Ge3MoF9 in Cc, monoclinic | r2SCAN+U | calculated min. direct gap: 4.12 eV